First-principles data

Within ωB97M-V/SMD//B3LYP-D4, the aqueous cleavage of the Si-O bond of Si(OSiH3)2F-OSiH3 (a cluster model of SiO2) by acetic acid (3 further explicit waters, etchant at 1 mol/L, associative path) (remark: this method missed its lab check) is found to have a free energy of activation ΔG_act (25 °C, max. rise from reactants or any prior minimum) of 75.9 kJ mol⁻¹, a log10 of the Eyring rate constant per bond (s⁻¹) at 25 °C and 1 M etchant of -0.5 and a dilute-limit log k at 25 °C (k = second-order Eyring rate constant per bond in M⁻¹ s⁻¹) of -0.5. Within ωB97M-V/SMD//B3LYP-D4, the aqueous cleavage of the Si-Ge bond of SiH3-GeH3 (a cluster model of SiGe) by NH2O⁻ (3 further explicit waters, etchant at 1 mol/L, associative path) (remark: this method missed its lab check; ωB97M-V's barriers for Ge and SiGe are far above those from measured etch rates) is found to have a free energy of activation ΔG_act (25 °C, max. rise from reactants or any prior minimum) of 44.4 kJ mol⁻¹, a log10 of the Eyring rate constant per bond (s⁻¹) at 25 °C and 1 M etchant of 5.0 and a dilute-limit log k at 25 °C (k = second-order Eyring rate constant per bond in M⁻¹ s⁻¹) of 5.0. the aqueous cleavage of the Si-N bond of Si(OPO(OH)2)(OH)2-NHSiH3 (a cluster model of nitride in phosphoric acid) by two HF (3 further explicit waters, etchant at 1 mol/L, its parts already together, an alternative to the lowest path found, associative path) was studied in ωB97M-V/C-PCM//B3LYP-D4 (remark: this method missed its lab check; ωB97M-V's Si-N barriers are far below those from measured etch rates), where its free energy of activation ΔG_act (25 °C, max. rise from reactants or any prior minimum) equals 38.5 kJ mol⁻¹. the aqueous oxidation of the Si-H bond of Si(SiH3)2(OH)-H (a cluster model of silicon) by H2O2 with F⁻ (3 further explicit waters, etchant at 1 mol/L, its parts already together, an alternative to the lowest path found, multistep oxidation) was studied in ωB97M-V/C-PCM//B3LYP-D4 (remark: this method missed its lab check; probably too high, as this functional overestimates saddles with a long O-O bond), where its free energy of activation ΔG_act (25 °C, max. rise from reactants or any prior minimum) equals 98.2 kJ mol⁻¹. Within r2SCAN-D4/SMD//B3LYP-D4, the cleavage of the Si–N bond by aqueous F⁻ in the SiF3-NHSi(CH3)3 cluster model of SiCN (3 further explicit waters, etchant at 1 mol/L, an alternative to the lowest path found, associative path) (remark: this method missed its lab check; ωB97M-V's Si-N barriers are far below those from measured etch rates) is found to have a free energy of activation ΔG_act (25 °C, max. rise from reactants or any prior minimum) of 55.3 kJ mol⁻¹. Si nitride Si-N scission by H3PO4 (SiF3-NHSiH3 cluster, aqueous phase) (1 further explicit water, etchant at 1 mol/L, an alternative to the lowest path found, associative path) was studied in r2SCAN-D4/SMD//B3LYP-D4 (remark: this method missed its lab check; ωB97M-V's Si-N barriers are far below those from measured etch rates), where its free energy of activation ΔG_act (25 °C, max. rise from reactants or any prior minimum) equals 46.0 kJ mol⁻¹. NH4⁺-assisted Ge–Si cleavage by aqueous HF2⁻ in the GeH(OH)2-SiH3 model of SiGe (3 further explicit waters, etchant at 1 mol/L, its parts already together, associative path) was studied in LC-ωPBE-D3(BJ)/SMD//B3LYP-D4 (remark: this method missed its lab check; ωB97M-V's barriers for Ge and SiGe are far above those from measured etch rates), where its free energy of activation ΔG_act (25 °C, max. rise from reactants or any prior minimum) equals 168.1 kJ mol⁻¹ and its log10 of the reaction rate per bond in 1/s from the Eyring equation at 25 °C with the preassociated etchant complex at 1 M equals -16.7. Within LC-ωPBE-D3(BJ)/SMD//B3LYP-D4, the aqueous cleavage of the Sn-O bond of Sn(OH)3-OGa(OH)2(H2O) (a cluster model of an oxide of In, Ga, Zn or Sn, such as IGZO or ITO) by oxalic acid (3 further explicit waters, etchant at 1 mol/L, a path on which the metal first binds the new group) (remark: this method missed its lab check; rough, as its top isn't a saddle; the metal has fewer neighbors than in many solids, so may react far more easily than its film; the metal may hold too few waters; ωB97M-V's barriers on metals are below measured ones; forms with a further bridge, which can be much lower, were left out) is found to have a free energy of activation ΔG_act (25 °C, max. rise from reactants or any prior minimum) of 55.3 kJ mol⁻¹ and a log10 of the Eyring rate constant per bond (s⁻¹) at 25 °C and 1 M etchant of 3.1. Within ωB97M-V/C-PCM//B3LYP-D4, Si-Si oxidation in Si(SiH3)3-SiH3 (Si cluster model) by aqueous H2O2 + HCl (3 further explicit waters, etchant at 1 mol/L, its parts already together, one-step oxidation) (remark: this method missed its lab check) is found to have a free energy of activation ΔG_act (25 °C, max. rise from reactants or any prior minimum) of 133.9 kJ mol⁻¹ and a log10 of the reaction rate per bond in 1/s from the Eyring equation at 25 °C with the preassociated etchant complex at 1 M of -10.7. Within ωB97M-V/C-PCM//B3LYP-D4, the aqueous cleavage of the Si-O bond of Si(OH)2-O in the ring Si(OH)2O(SiH2O)4 (a cluster model of SiO2) by HF with HCl (3 further explicit waters, etchant at 1 mol/L, its parts already together, associative path) (remark: this method missed its lab check) is found to have a free energy of activation ΔG_act (25 °C, max. rise from reactants or any prior minimum) of 65.7 kJ mol⁻¹ and a log10 of the reaction rate per bond in 1/s from the Eyring equation at 25 °C with the preassociated etchant complex at 1 M of 1.3. Within PBE0-D3(BJ)/SMD//B3LYP-D4, Ga–As bond cleavage in Ga(OH)2(H2O)-AsH2 (a cluster model of GaAs) by HF in aqueous solution (1 further explicit water, etchant at 1 mol/L, a path on which the metal first binds the new group) (remark: this method missed its lab check; the metal has fewer neighbors than in many solids, so may react far more easily than its film; the metal may hold too few waters; ωB97M-V's barriers on metals are below measured ones) is found to have a free energy of activation ΔG_act (25 °C, max. rise from reactants or any prior minimum) of 65.2 kJ mol⁻¹ and a log10 of the Eyring rate constant per bond (s⁻¹) at 25 °C and 1 M etchant of 1.4. the Ge(SiH3)2(OH)-GeH3 + H2O2 reaction in water (Ge-Ge bond oxidation, SiGe cluster model) (3 further explicit waters, etchant at 1 mol/L, an alternative to the lowest path found, multistep oxidation) was studied in ωB97M-V/C-PCM//B3LYP-D4 (remark: this method missed its lab check; ωB97M-V's barriers for Ge and SiGe are far above those from measured etch rates), where its free energy of activation ΔG_act (25 °C, max. rise from reactants or any prior minimum) equals 158.7 kJ mol⁻¹. Within ωB97M-V/SMD//B3LYP-D4, the aqueous cleavage of the Al-N bond of Al(OH)2(H2O)-NHAl(OH)2(H2O) (a cluster model of AlN) by HCl (3 further explicit waters, etchant at 1 mol/L, its parts already together, an alternative to the lowest path found, a path on which the metal first binds the new group) (remark: this method missed its lab check; the metal has fewer neighbors than in many solids, so may react far more easily than its film; the metal may hold too few waters; ωB97M-V's barriers on metals are below measured ones; forms with a further bridge, which can be much lower, were left out) is found to have a free energy of activation ΔG_act (25 °C, max. rise from reactants or any prior minimum) of 65.6 kJ mol⁻¹. Within LC-ωPBE-D3(BJ)/SMD//B3LYP-D4, the aqueous cleavage of the Si-O bond of Si(OH)3-OB(OH)3⁻ (a cluster model of borosilicate glass) by H3PO4 with H3O⁺ (3 further explicit waters, etchant at 1 mol/L, its parts already together, a second alternative to the lowest path found, associative path) (remark: this method missed its lab check) is found to have a free energy of activation ΔG_act (25 °C, max. rise from reactants or any prior minimum) of 54.5 kJ mol⁻¹. Within ωB97M-V/SMD//B3LYP-D4, cleavage of the Si-Si linkage in the Si cluster model SiH3-SiH3 by H2O in aqueous solution (2 further explicit waters, in pure water, an alternative to the lowest path found, direct path with no adduct) (remark: this method missed its lab check) is found to have a free energy of activation ΔG_act (25 °C, max. rise from reactants or any prior minimum) of 151.6 kJ mol⁻¹. Within PBE0-D3(BJ)/SMD//B3LYP-D4, the aqueous oxidation of the Ge-Ge bond of Ge(GeH3)(OH)2-GeH3 (a cluster model of germanium) by peracetic acid (3 further explicit waters, etchant at 1 mol/L, multistep oxidation) (remark: this method missed its lab check; B3LYP-D4 and ωB97M-V disagree, so the saddle may be misplaced; ωB97M-V's barriers for Ge and SiGe are far above those from measured etch rates) is found to have a free energy of activation ΔG_act (25 °C, max. rise from reactants or any prior minimum) of 83.9 kJ mol⁻¹ and a log10 of the Eyring rate constant per bond (s⁻¹) at 25 °C and 1 M etchant of -1.9. Si nitride Si-N scission by HF (SiF3-NHSiH3 cluster, aqueous phase) (4 further explicit waters, etchant at 1 mol/L, an alternative to the lowest path found, associative path) was studied in r2SCAN-D4/SMD//B3LYP-D4 (remark: this method missed its lab check; ωB97M-V's Si-N barriers are far below those from measured etch rates), where its free energy of activation ΔG_act (25 °C, max. rise from reactants or any prior minimum) equals 41.7 kJ mol⁻¹. Within ωB97M-V/C-PCM//B3LYP-D4, aqueous-phase Ge–O bond scission by F⁻ in the Ge(OH)F2-OSiH3 model cluster for the oxide of SiGe (3 further explicit waters, etchant at 1 mol/L, a second alternative to the lowest path found, associative path) (remark: this method missed its lab check) is found to have a free energy of activation ΔG_act (25 °C, max. rise from reactants or any prior minimum) of 39.5 kJ mol⁻¹. Within DLPNO-CCSD(T)/CBS//B3LYP-D4 plus ωB97M-V/SMD solvation, the aqueous cleavage of the Si-H bond of Si(SiH3)3-H (a cluster model of silicon) by OH⁻ (2 further explicit waters, etchant at 1 mol/L, associative path) (remark: this method missed its lab check) is found to have a free energy of activation ΔG_act (25 °C, max. rise from reactants or any prior minimum) of 75.6 kJ mol⁻¹ and a log10 of the Eyring rate constant per bond (s⁻¹) at 25 °C and 1 M etchant of -0.4. the Si–O bond-breaking reaction of the OH⁻ anion with the aluminum silicate cluster SiF3-OAl(OH)2(H2O) in water (3 further explicit waters, etchant at 1 mol/L, associative path) was studied in ωB97M-V/SMD//B3LYP-D4 (remark: this method missed its lab check; rough, as its top isn't a saddle; the metal has fewer neighbors than in many solids, so may react far more easily than its film; the metal may hold too few waters; forms with a further bridge, which can be much lower, were left out), where its free energy of activation ΔG_act (25 °C, max. rise from reactants or any prior minimum) equals 35.1 kJ mol⁻¹ and its log10 of the Eyring rate constant per bond (s⁻¹) at 25 °C and 1 M etchant equals 6.6. the oxidation of the Ge–Si bond in GeH(SiH3)(OH)-SiH3 (a cluster model of SiGe) by aqueous H2O2 in the presence of HF (3 further explicit waters, etchant at 1 mol/L, its parts already together, an alternative to the lowest path found, multistep oxidation) was studied in ωB97M-V/C-PCM//B3LYP-D4 (remark: this method missed its lab check; ωB97M-V's barriers for Ge and SiGe are far above those from measured etch rates), where its free energy of activation ΔG_act (25 °C, max. rise from reactants or any prior minimum) equals 77.1 kJ mol⁻¹. the aqueous cleavage of the Si-Si bond of SiF-Si at a corner of a ten-atom cage cut from silicon and capped with H, as on a (111) face (a cluster model of silicon) by water (helped by NH3) (3 further explicit waters, etchant at 1 mol/L, associative path) was studied in PBE0-D3(BJ)/SMD//B3LYP-D4 (remark: this method missed its lab check), where its free energy of activation ΔG_act (25 °C, max. rise from reactants or any prior minimum) equals 47.7 kJ mol⁻¹ and its log10 of the Eyring rate constant per bond (s⁻¹) at 25 °C and 1 M etchant equals 4.4. Within PBE0-D3(BJ)/SMD//B3LYP-D4, the cleavage of the Mo–O bond by aqueous F⁻ in the MoO2(OH)-OMoO2OH cluster model of MoO3 (4 further explicit waters, etchant at 1 mol/L, a path on which the metal first binds the new group) (remark: this method missed its lab check; the metal has fewer neighbors than in many solids, so may react far more easily than its film; the metal may hold too few waters; ωB97M-V's barriers on metals are below measured ones; forms with a further bridge, which can be much lower, were left out) is found to have a free energy of activation ΔG_act (25 °C, max. rise from reactants or any prior minimum) of 27.7 kJ mol⁻¹ and a log10 of the Eyring rate constant per bond (s⁻¹) at 25 °C and 1 M etchant of 7.9. Within LC-ωPBE-D3(BJ)/SMD//B3LYP-D4, Hf–O bond cleavage in Hf(OH)3-OHf(OH)3 (a cluster model of HfO2) by HF in aqueous solution (2 further explicit waters, etchant at 1 mol/L, a path on which the metal first binds the new group) (remark: this method missed its lab check; the metal has fewer neighbors than in many solids, so may react far more easily than its film; the metal may hold too few waters; ωB97M-V's barriers on metals are below measured ones; forms with a further bridge, which can be much lower, were left out) is found to have a free energy of activation ΔG_act (25 °C, max. rise from reactants or any prior minimum) of 51.4 kJ mol⁻¹ and a log10 of the Eyring rate constant per bond (s⁻¹) at 25 °C and 1 M etchant of 3.8. the OH⁻-induced splitting of the Al–O bond in a water-solvated aluminum silicate cluster (Al(OH)2(H2O)-OSi(OH)3) (3 further explicit waters, etchant at 1 mol/L, hydrolysis) was studied in ωB97M-V/C-PCM//B3LYP-D4 (remark: this method missed its lab check; the metal has fewer neighbors than in many solids, so may react far more easily than its film; the metal may hold too few waters; ωB97M-V's barriers on metals are below measured ones; forms with a further bridge, which can be much lower, were left out), where its free energy of activation ΔG_act (25 °C, max. rise from reactants or any prior minimum) equals 52.4 kJ mol⁻¹ and its log10 of the Eyring rate constant per bond (s⁻¹) at 25 °C and 1 M etchant equals 3.6. Within r2SCAN-D4/SMD//B3LYP-D4, the aqueous cleavage of the Ge-Ge bond of GeH3-GeH3 (a cluster model of germanium) by water (helped by H3PO4) (3 further explicit waters, etchant at 1 mol/L, an alternative to the lowest path found, direct path with no adduct) (remark: this method missed its lab check; ωB97M-V's barriers for Ge and SiGe are far above those from measured etch rates) is found to have a free energy of activation ΔG_act (25 °C, max. rise from reactants or any prior minimum) of 172.7 kJ mol⁻¹. Within ωB97M-V/C-PCM//B3LYP-D4, Zn-O bond cleavage in Zn(OH)(H2O)2-OZn(OH)(H2O)2 (a cluster model for In, Ga, Zn or Sn oxides such as IGZO or ITO) by H2PO4⁻ in aqueous solution (3 further explicit waters, etchant at 1 mol/L, a path on which the metal first binds the new group) (remark: this method missed its lab check; the metal has fewer neighbors than in many solids, so may react far more easily than its film; the metal may hold too few waters; ωB97M-V's barriers on metals are below measured ones; forms with a further bridge, which can be much lower, were left out) is found to have a free energy of activation ΔG_act (25 °C, max. rise from reactants or any prior minimum) of 33.9 kJ mol⁻¹ and a log10 of the Eyring rate constant per bond (s⁻¹) at 25 °C and 1 M etchant of 6.9. Within ωB97M-V/C-PCM//B3LYP-D4, the scission of the Si-N bond of Si(NH2)F2-NHSiH3 (a Si3N4 model cluster) by H2F3⁻ in aqueous solution (3 further explicit waters, etchant at 1 mol/L, associative path) (remark: this method missed its lab check; another path, with a much lower barrier, may be taken instead; ωB97M-V's Si-N barriers are far below those from measured etch rates) is found to have a free energy of activation ΔG_act (25 °C, max. rise from reactants or any prior minimum) of 44.5 kJ mol⁻¹ and a log10 of the Eyring rate constant per bond (s⁻¹) at 25 °C and 1 M etchant of 5.0. Within ωB97M-V/SMD//B3LYP-D4, the cleavage of the Si–Si bond in the Si cluster model SiF3-SiH(SiH3)2 by aqueous OH⁻ (3 further explicit waters, etchant at 1 mol/L, an alternative to the lowest path found, associative path) (remark: this method missed its lab check; rough, as a constrained structure stands in for a saddle) is found to have a free energy of activation ΔG_act (25 °C, max. rise from reactants or any prior minimum) of 53.2 kJ mol⁻¹. the aqueous oxidation of the Si-Si bond of SiF3-SiH2BH3⁻ (a cluster model of boron-doped silicon) by peracetic acid (3 further explicit waters, etchant at 1 mol/L, multistep oxidation) was studied in PBE0-D3(BJ)/SMD//B3LYP-D4 (remark: this method missed its lab check), where its free energy of activation ΔG_act (25 °C, max. rise from reactants or any prior minimum) equals 56.3 kJ mol⁻¹ and its log10 of the Eyring rate constant per bond (s⁻¹) at 25 °C and 1 M etchant equals 2.9. Within r2SCAN-D4/SMD//B3LYP-D4, Si-Si bond breaking in Si(OH)F-Si by HF/H3O⁺ in water, edge site, ten-atom Si cage with H termination, (100)-face cluster model (3 further explicit waters, etchant at 1 mol/L, its parts already together, associative path) (remark: this method missed its lab check) is found to have a free energy of activation ΔG_act (25 °C, max. rise from reactants or any prior minimum) of 89.6 kJ mol⁻¹ and a log10 of the reaction rate per bond in 1/s from the Eyring equation at 25 °C with the preassociated etchant complex at 1 M of -2.9. Within r2SCAN-D4/SMD//B3LYP-D4, the aqueous oxidation of the Si-H bond of Si(OSiH3)2(SiH3)-H (a cluster model of silicon's native oxide) by H2O2 with F⁻ (3 further explicit waters, etchant at 1 mol/L, its parts already together, multistep oxidation) (remark: this method missed its lab check) is found to have a free energy of activation ΔG_act (25 °C, max. rise from reactants or any prior minimum) of 44.2 kJ mol⁻¹ and a log10 of the reaction rate per bond in 1/s from the Eyring equation at 25 °C with the preassociated etchant complex at 1 M of 5.0.